β-Si₃N₄(0001) functionalized with NH₂ at 6.0/nm² and NH at 6.0/nm², band of the Si-N stretch of NH2 bonded to Hf and Si (4 modes per cell) at the reacting site before the step N-HfCl(NH2)2* + NH3 → N-Hf(NH2)3* + HCl (earlier: HfCl4 binds at N-H and loses Cl as HCl, then NH3 replaces the grafted group's Cl with NH2, releasing HCl (twice)), cell area 1.5 nm² / DFT (PBEsol) (remark: not checked against measurements; less sure, as it couples to atoms that were held; rough, from few k-points) / infrared intensity (per cell, summed over both in-plane directions) 560 km/mol
amorphous In-Zn oxide (In:Zn = 5:1), In atom (bonded to 5 O; to 6 O without the defect; 2.53 Å from the defect) at an O vacancy holding one H (charge +1; as H on metal; the missing O was bonded to 4 In; nearest metals In at 2.0 Å, In at 2.4 Å, In at 2.5 Å, In at 2.7 Å and Zn at 3.1 Å) / HSE06 on r²SCAN geometries (remark: such values missed their lab check, which had only other elements; a learned potential made the glass) / quadrupole coupling C_Q of ¹¹⁵In 355 MHz
amorphous In-Ga-O with In:Ga = 3:1, O atom (bonded to 3 In and 1 Ga; to 2 In and 2 Ga without the defect; 3.59 Å from the defect) at an O vacancy holding one H (charge +1; as H on metal; the missing O was bonded to 2 In and 2 Ga; nearest metals Ga at 1.9 Å, In at 2.3 Å, Ga at 2.4 Å, In at 2.5 Å and Ga at 3.4 Å) / LAK on r²SCAN geometries (remark: such values missed their lab check; a learned potential made the glass; the structure isn't a minimum in HSE06; includes a lasting rearrangement of the glass) / quadrupole coupling C_Q of ¹⁷O -2.95 MHz
amorphous In-Ga-O with In:Ga = 1:1, In atom (bonded to 6 O; 2.61 Å from the defect) at interstitial H (charge +1; as a hydroxyl; nearest metals Ga at 2.4 Å, In at 2.6 Å, In at 2.6 Å, In at 2.7 Å and In at 2.9 Å) / r2SCAN meta-GGA (remark: not checked against measurements; a learned potential made the glass; without the cell's charged background, about 0.2 eV higher per unit of positive charge; with the core hole its sign may differ) / initial-state In 1s binding-energy shift (relative to its element's mean in the defect-free film) 0.38 eV / initial-state In 1s binding-energy shift (relative to the same atom without the defect) 0.36 eV